DFT results

Crystal  Space group  Theory  Remark  Mixing enthalpy with respect to I4/m Sr2ZrRuO6 and I4/m Ba2ZrRuO6 [meV/atom]
BaSrZrRuO6  F-43m  LAK  doubtful: it includes the strain energy of another functional's geometry  11.43